Computed values

1. monoclinic Ga2O3, W interstitial defect (W_i): DFT (r2SCAN) Bader charge of the W atom in charge state +6 3.15 e, Bader charge of the W atom in charge state +5 2.87 e, Bader charge of the W atom in charge state +4 2.45 e, Bader charge of the W atom in charge state +3 2.30 e, Bader charge of the W atom in charge state +2 1.88 e
2. 4H-SiC [P6_3mc], W interstitial defect (W_i): DFT (r2SCAN) Bader charge of the W atom in charge state +4 1.15 e, Bader charge of the W atom in charge state +3 0.83 e, Bader charge of the W atom in charge state +2 0.40 e, Bader charge of the W atom in charge state +1 0.22 e, Bader charge of the W atom in charge state 0 0.05 e
3. sinoite (Si2ON2), W interstitial defect (W_i): DFT (r2SCAN) (remark: this charge state isn't settled) Bader charge of the W atom in charge state +3 1.81 e
4. alpha-quartz GeO2 [P3121], W on Ge's site: DFT (r2SCAN) Bader charge of the W atom in charge state +2 3.08 e, Bader charge of the W atom in charge state +1 2.74 e, Bader charge of the W atom in charge state 0 2.38 e
5. zinc-blende GeSi [F-43m], W on Ge's site: DFT (r2SCAN) Bader charge of the W atom in charge state 0 0.23 e, Bader charge of the W atom in charge state -1 0.14 e, Bader charge of the W atom in charge state -2 0.01 e
6. gamma-InSe [R3m], interstitial W: r2SCAN+rVV10 Bader charge of the W atom in charge state +3 1.31 e, Bader charge of the W atom in charge state 0 0.77 e
7. zinc-blende GaSb [F-43m], interstitial W: r2SCAN+rVV10 Bader charge of the W atom in charge state +1 0.33 e, Bader charge of the W atom in charge state 0 0.29 e
8. AlSb, W-for-Al substitution (W_Al): r2SCAN+rVV10 (remark: this charge state isn't settled) Bader charge of the W atom in charge state -1 0.41 e
9. HfO2 [P42/nmc], interstitial W: DFT (r2SCAN) (remark: this charge state isn't settled) Bader charge of the W atom in charge state +6 2.97 e, Bader charge of the W atom in charge state +4 2.32 e, Bader charge of the W atom in charge state +2 1.61 e
10. zinc-blende BAs, W interstitial defect (W_i): DFT (r2SCAN) Bader charge of the W atom in charge state +2 0.79 e, Bader charge of the W atom in charge state +1 0.71 e, Bader charge of the W atom in charge state 0 0.62 e
11. 2H-MoS2, W interstitial defect (W_i): r2SCAN+rVV10 Bader charge of the W atom in charge state +3 1.58 e, Bader charge of the W atom in charge state -2 1.11 e
12. c-BN, W-for-B substitution (W_B): DFT (r2SCAN) Bader charge of the W atom in charge state +3 2.58 e, Bader charge of the W atom in charge state +2 2.30 e, Bader charge of the W atom in charge state +1 1.96 e, Bader charge of the W atom in charge state 0 1.61 e
13. tetragonal SnO, W-for-Sn substitution (W_Sn): r2SCAN+rVV10 Bader charge of the W atom in charge state +2 2.05 e
14. C [Fd-3m], W interstitial defect (W_i): DFT (r2SCAN) Bader charge of the W atom in charge state +2 1.79 e, Bader charge of the W atom in charge state +1 1.70 e, Bader charge of the W atom in charge state 0 1.57 e, Bader charge of the W atom in charge state -1 1.68 e
15. HfZrO4 [P2_1], W-for-Hf substitution (W_Hf), an ordered alloy: DFT (r2SCAN) Bader charge of the W atom in charge state +2 3.15 e, Bader charge of the W atom in charge state +1 2.84 e, Bader charge of the W atom in charge state 0 2.47 e, Bader charge of the W atom in charge state -1 2.06 e, Bader charge of the W atom in charge state -2 1.72 e, Bader charge of the W atom in charge state -3 1.37 e
16. free-standing 1T-HfS2 monolayer with W at the Hf site: hybrid DFT (HSE06) (remark: such sites, shapes and spins missed their lab check) Bader partial charge on the W atom, cell charge 0 1.75 e, net magnetic moment from spin at q = -1 3 Bohr magnetons, nearest-neighbor W–S distance in charge state -1 2.51 Å, Bader partial charge on the W atom, cell charge -1 1.53 e
17. Dy2O3 [Ia-3], W interstitial defect (W_i): DFT (r2SCAN) Bader charge of the W atom in charge state +6 3.03 e, Bader charge of the W atom in charge state +5 2.68 e, Bader charge of the W atom in charge state +4 2.28 e, Bader charge of the W atom in charge state +3 1.82 e, Bader charge of the W atom in charge state +2 1.43 e, Bader charge of the W atom in charge state +1 1.05 e
18. LiNbO3-type LiTaO3, W interstitial defect (W_i): DFT (r2SCAN) Bader charge of the W atom in charge state +1 1.65 e, Bader charge of the W atom in charge state 0 1.34 e
19. ZnSe, W-for-Zn substitution (W_Zn): DFT (r2SCAN) (remark: this charge state isn't settled) Bader charge of the W atom in charge state +1 1.20 e, Bader charge of the W atom in charge state 0 0.96 e
20. ZrO2 [Pca21], W on Zr's site: DFT (r2SCAN) Bader charge of the W atom in charge state +2 3.15 e, Bader charge of the W atom in charge state +1 2.84 e, Bader charge of the W atom in charge state 0 2.47 e, Bader charge of the W atom in charge state -1 2.07 e, Bader charge of the W atom in charge state -3 1.37 e, Bader charge of the W atom in charge state -4 1.13 e
21. InAl7N8 [Cm], W on In's site, an ordered alloy: DFT (r2SCAN) Bader charge of the W atom in charge state +3 2.55 e, Bader charge of the W atom in charge state +2 2.25 e, Bader charge of the W atom in charge state +1 1.92 e, Bader charge of the W atom in charge state 0 1.48 e, Bader charge of the W atom in charge state -1 1.09 e
22. wurtzite InN [P63mc], W on In's site: DFT (r2SCAN) Bader charge of the W atom in charge state +3 2.49 e
23. InAs, W interstitial defect (W_i): r2SCAN+rVV10 (remark: this charge state isn't settled) Bader charge of the W atom in charge state +3 0.71 e
24. ferroelectric LiNbO3 [R3c], W on Nb's site: DFT (r2SCAN) Bader charge of the W atom in charge state +1 3.16 e, Bader charge of the W atom in charge state 0 3.03 e
25. 2H-MoSe2 [P6_3/mmc], W-for-Mo substitution (W_Mo): r2SCAN+rVV10 Bader charge of the W atom in charge state 0 1.19 e
26. paratellurite (TeO2), W-for-Te substitution (W_Te): DFT (r2SCAN) Bader charge of the W atom in charge state +2 3.01 e, Bader charge of the W atom in charge state 0 3.00 e
27. Pb2ZrTiO6 [R3m], interstitial W: DFT (r2SCAN) Bader charge of the W atom in charge state +6 2.80 e, Bader charge of the W atom in charge state +2 1.56 e, Bader charge of the W atom in charge state +1 1.25 e, Bader charge of the W atom in charge state 0 1.10 e, Bader charge of the W atom in charge state -1 0.84 e, Bader charge of the W atom in charge state -2 0.62 e
28. CaF2 [Fm-3m], interstitial W: DFT (r2SCAN) Bader charge of the W atom in charge state +4 2.61 e, Bader charge of the W atom in charge state +3 2.09 e, Bader charge of the W atom in charge state +2 1.57 e, Bader charge of the W atom in charge state +1 1.06 e, Bader charge of the W atom in charge state 0 0.47 e